First-principles data

We ran BEEF-vdW on rescaled rev-vdW-DF2 geometries on subsurface interstitial N under the Al-terminated Al3Ti(110) surface (the most weakly bound atom of an adsorbed layer of 5.7 N atoms/nm² (4 per cell), with the others left on the surface, most stable site 2.15 to 5 Å deep) (remark: the same calculation in rev-vdW-DF2 missed its lab check on pure metals) and found that its ΔE relative to on-surface N is 0.50 eV. When interstitial N in the subsurface region of the Mo/Si-terminated tetragonal MoSi2(110) surface (least strongly bound atom of the N adlayer (9.3 nm⁻², 5 per cell), lowest-energy site at a depth of up to 2.15 Å, other adatoms remaining on the surface) is calculated with r2SCAN+rVV10 on rescaled rev-vdW-DF2 geometries (remark: the same calculation in rev-vdW-DF2 missed its lab check on pure metals; the layer reconstructs the surface, and other reconstructions may be lower; a whole plane shifted sideways, so it may depend on the slab's size; reference state: metastable, as a structure with another adatom moved lies lower), the ΔE relative to on-surface N is -0.96 eV.